Computed values

According to HSE06, Ir on B's site in zinc-blende BP (space group F-43m) (remark: spin-orbit coupling matters here, and is left out; less sure for a partly filled d or f shell; a charge may not be stable) has a double donor level (+/2+) above E$_{v}$ of 0.28 eV and a double donor level (+/2+) below E$_{c}$ of 1.68 eV.